Calculated properties

1. Sn at the Σ7 (321)[-111] symmetric tilt grain boundary in bcc Mo, substituting for Mo 2.3 Å from the boundary plane, one solute atom per 0.93 nm²: DFT-r2SCAN (remark: this method missed its lab check) segregation energy relative to a substitutional site in bulk Mo (negative = favorable segregation) -0.47 eV